{"formula": "Bi1 Mg2", "sg": "No. 187", "xc": "DFT-LDA", "theoretical band gap [eV]": 0.00}
{"formula": "ordered MoSe₁.₂₅S₀.₇₅", "sg": "No. 8", "case": "[010] axis strained uniaxially by -1%", "xc": "r²SCAN+D3(BJ)", "theoretical band gap [eV]": 1.01}
{"formula": "C2 K1 La1 O6", "sg": "No. 8", "case": "+3% biaxial strain in (001), no Poisson relaxation", "xc": "HSE06@PBE", "remark": "doubtful", "theoretical band gap [eV]": 7.68}
{"formula": "Au7 Cu3", "sg": "No. 5", "xc": "revPBE", "theoretical band gap [eV]": 0.00}
{"formula": "2H-SiC", "lab value": "band gap = 3.3 eV (2H, indirect)", "xc": "HSEsol", "theoretical band gap [eV]": 3.12}
{"formula": "WSn3S7Se", "sg": "P3m1", "xc": "HSE03", "theoretical band gap [eV]": 0.00}
{"formula": "Hf1 S1 Se1", "sg": "No. 156", "case": "under biaxial strain of +1.5% in the (0001) plane", "xc": "GW (G0W0@PBE)", "theoretical band gap [eV]": 1.51}
{"formula": "pyrochlore Pb2Ta2O7", "sg": "Fd-3m", "case": "at 3 GPa", "xc": "HSE06 hybrid DFT", "theoretical band gap [eV]": 2.51}